compound & space group & functional & remark & result \\
\hline
La2MgCrO6 & C2/m & r2SCAN+U & has imaginary modes & largest imaginary phonon frequency -57 cm⁻¹; maximum phonon frequency 733 cm⁻¹ \\
rhombohedral Ba$_2$Sr(PO$_4$)$_2$ & R$\bar{3}$m & r²SCAN & has imaginary modes & largest imaginary phonon frequency -31 cm⁻¹; maximum phonon frequency 1156 cm⁻¹; frequency of the uppermost LO branch as q → 0 1155 cm⁻¹ \\